Simulation summary

Calculations on monoclinic Ag4 Lu1 S8 Sc3 in Pm with DFT-r2SCAN yield a net magnetization of 0.00 μB per atom.
Calculations on rhombohedral Al7 Ge1 P7 S8 Si1 Zn8 in R3m with r2SCANh yield a net magnetization of 0.00 μB per atom.